At the PBE+D3(BJ) level, a neutral Se-on-S antisite (site 2 of 3) in Zr2S3Se (P3m1) (24-atom cell, from the pure elements) shows an E_f of 0.36 eV.
At the PBE level, VGeO4(010) (Cmmm) (6.4 Å film) shows a magnetization M of 0.17 μB/atom.